Simulation summary

Task: estimate the ωB97M-V/SMD//B3LYP-D4 result for the second transition state in the aqueous cleavage of the Si-Si bond of Si(SiH3)3-SiH3 (a cluster model of silicon) by F⁻ with NH4⁺ (3 further explicit waters, etchant at 1 mol/L, its parts already together, direct path with no adduct; at this point: H transfer).
Answer: Wiberg bond index of the Si–Si bond to the leaving group 0.04, partial charge on the central Si from IAO population analysis 0.49 e and intrinsic atomic orbital (IAO) charge of the departing silicon 0.09 e

Q: What does ωB97M-V/SMD//B3LYP-D4 give for the aqueous-phase intermediate in Si-Si bond oxidation of cluster SiH2(OH)-SiH3 (silicon model) with H2SO5 (3 further explicit waters, etchant at 1 mol/L, its parts already together, multistep oxidation; at this point: adduct)?
A: The Wiberg bond index of the Si–Si bond to the leaving group is 0.96, the partial charge on the central Si from IAO population analysis is 0.81 e and the intrinsic atomic orbital (IAO) charge of the departing silicon is 0.36 e.

Q: What does ωB97M-V/SMD//B3LYP-D4 give for the second transition state in the aqueous cleavage of the Si-Si bond of SiH(SiH3)F-SiH3 (a cluster model of silicon) by water (helped by NH3) (3 further explicit waters, etchant at 1 mol/L, associative path; at this point: Si-Si breaks and H transfer)?
A: The Wiberg bond index of the Si–Si bond to the leaving group is 0.09, the partial charge on the central Si from IAO population analysis is 1.25 e and the intrinsic atomic orbital (IAO) charge of the departing silicon is -0.27 e.

Task: estimate the ωB97M-V/SMD//B3LYP-D4 result for the first transition state in the aqueous oxidation of the Si-Si bond of SiF3-SiH2CH3 (a cluster model of carbon-doped silicon) by peracetic acid (3 further explicit waters, etchant at 1 mol/L, multistep oxidation; at this point: Si-O forms and H transfer).
Answer: Wiberg bond index of the Si–Si bond to the leaving group 0.91, partial charge on the central Si from IAO population analysis 1.62 e, intrinsic atomic orbital (IAO) charge of the departing silicon 0.56 e and Wiberg bond order (WBO) of the forming silicon–oxygen bond 0.28

Task: estimate the ωB97M-V/SMD//B3LYP-D4 result for the intermediate in the aqueous cleavage of the Si-Si bond of SiH3-SiH3 (a cluster model of silicon) by HF2⁻ (1 further explicit water, etchant at 1 mol/L, associative path; at this point: adduct).
Answer: Wiberg bond index of the Si–Si bond to the leaving group 1, partial charge on the central Si from IAO population analysis 0.49 e, intrinsic atomic orbital (IAO) charge of the departing silicon 0.36 e and Wiberg bond index of the newly formed Si–F bond 0.17

Q: What does ωB97M-V/SMD//B3LYP-D4 give for the intermediate in the aqueous cleavage of the Si-Si bond of Si(SiH3)3-SiH3 (a cluster model of silicon) by acid hydrolysis with H3O⁺ (3 further explicit waters, etchant at 1 mol/L, dissociative path; at this point: with the bond broken and nothing in its place)?
A: The Wiberg bond index of the Si–Si bond to the leaving group is 0.18, the partial charge on the central Si from IAO population analysis is 0.17 e and the intrinsic atomic orbital (IAO) charge of the departing silicon is 0.80 e.

Task: estimate the ωB97M-V/SMD//B3LYP-D4 result for the first transition state in the aqueous oxidation of the Si-Si bond of Si(SiH3)(SnH3)(OH)-SiH3 (a cluster model of SiGeSn) by H2O2 (3 further explicit waters, etchant at 1 mol/L, multistep oxidation; at this point: Si-O forms and H transfer).
Answer: Wiberg bond index of the Si–Si bond to the leaving group 0.95, partial charge on the central Si from IAO population analysis 0.63 e, intrinsic atomic orbital (IAO) charge of the departing silicon 0.36 e and Wiberg bond order (WBO) of the forming silicon–oxygen bond 0.31

Q: What does ωB97M-V/SMD//B3LYP-D4 give for the first intermediate in the aqueous cleavage of the Si-Si bond of SiH2(SiH3)-SiH3 (a cluster model of silicon) by OH⁻ (1 further explicit water, etchant at 1 mol/L, associative path; at this point: adduct)?
A: The Wiberg bond index of the Si–Si bond to the leaving group is 0.95, the partial charge on the central Si from IAO population analysis is 0.57 e, the intrinsic atomic orbital (IAO) charge of the departing silicon is 0.29 e and the Wiberg bond index of the newly formed Si–O bond is 0.43.